compound	symmetry	theory	result
Yb4Bi3	I-43d, no. 220	r2SCAN+rVV10	Vzz at the Bi nucleus 13.1 ×10²¹ V/m²; Bi quadrupolar asymmetry parameter ηQ 0.00; Bi quadrupolar coupling constant CQ (absolute value) 134 MHz; highest-frequency Bi NQR line 22.3 MHz
Fr2KYF6	Fm-3m, no. 225	r²SCAN	average QTAIM charge of Fr 0.93 e; average QTAIM charge of K 0.89 e; average QTAIM charge of Y 2.35 e; average QTAIM charge of F -0.85 e
SrNi2AsN	Cmcm	r²SCAN	maximum ρλ over the transport axes 45.7 ×10⁻¹⁶ Ω m²
Sc2ZrCu3Al3	Amm2	r²SCAN	Zr quadrupolar coupling constant CQ (absolute value) 18.1 MHz; highest-frequency Zr NQR line 4.99 MHz
Ni2Sc3B2N3	I4/mmm, no. 139	r²SCAN	Vzz at the Ni nucleus 2.35 ×10²¹ V/m²; Ni quadrupolar asymmetry parameter ηQ 0.00; Ni quadrupolar coupling constant CQ (absolute value) 9.19 MHz; highest-frequency Ni NQR line 4.60 MHz; Vzz at the B nucleus -1.55 ×10²¹ V/m²; B quadrupolar asymmetry parameter ηQ 0.00
KCuThSeS2	Cmcm, no. 63	r2SCAN+rVV10	electron effective mass 1.20 m_0
La2Mg4NiCu	Amm2, no. 38	r²SCAN	abs. cross section per particle volume (small sphere in water, 400–700 nm) 19 μm²/μm³; abs. cross section per particle volume (small sphere in water, 700–1350 nm) 4.7 μm²/μm³
Sr9Bi3N2	P-3m1	r2SCAN+rVV10	plasma frequency ωp 2.06 eV; √⟨v_F²⟩ 4.78 ×10⁵ m/s; interconnect figure of merit ρλ 57.2 ×10⁻¹⁶ Ω m²; lowest plasma frequency ωp 1.92 eV; largest principal plasma frequency 2.13 eV; figure of merit ρλ along the optimal transport axis 54.0 ×10⁻¹⁶ Ω m²